DFT results

compound, space group, system, theory, result
Ga4P3As, P3m1, +1% biaxial strain in the (11-20) plane, LDA, computed minimum direct energy gap 0.895 eV
BeCu2SnTe4, I-4, -2.4% uniaxial strain along [100], HISS, computed minimum direct energy gap 1.427 eV; strain energy 2.483 meV/atom; uniaxial stress (tension positive) -1.205 GPa
SrAl2Te4, I422, on the lattice of CaAl2Te4, WC, computed minimum direct energy gap 1.543 eV
HgBe4S5, I-4m2, -, HSE06, computed minimum direct energy gap 3.151 eV; reciprocal of the direction-averaged inverse hole effective mass 0.648 m0; modulus of rigidity (Hill average) 51.93 GPa; polycrystalline Young's modulus (Hill) 130.5 GPa; elastic tensor component C11 165.1 GPa; elastic tensor component C12 31.51 GPa